Simulation summary

crystal & space group & case & theory & remark & density of states within about 0.4 eV of the Fermi energy [states/eV per atom] \\
\hline
PtNb$_4$ & R-3m & - & OFR2 & - & 1.035 \\
InNi$_4$Y & F-43m & - & GGA-PBEsol & - & 0.772 \\
MoNbN & P4/nmm & - & rev-vdW-DF2 & - & 0.324 \\
CuRuPdHf & P4/mmm & 1 + 1 superlattice & WC & - & 0.596 \\
ordered Ta$_{0.5}$Nb$_{0.5}$Cr$_2$ & F-43m & - & r²SCAN & - & 0.989 \\
Ga$_2$GeTe & R-3m & - & SCAN & - & 0.450 \\
Mo6AlPt & Pm-3 & 1 + 1 superlattice & v2-sregTM & - & 0.733 \\
Nb4Co6SiGe & P-3m1 & 1 + 1 superlattice & WC & - & 1.158 \\
RhMo$_3$ & Pm-3n & - & optB88-vdW & - & 1.177 \\
GaAu$_2$ & Pnma & - & HSE & - & 0.206 \\
AlTaSi & P2$_1$/m & 4 + 4 superlattice & GGA-PBEsol & - & 0.372 \\
Cr$_2$ZrSe & Cmcm & - & HSE & not the ground state; doubtful & 0.416 \\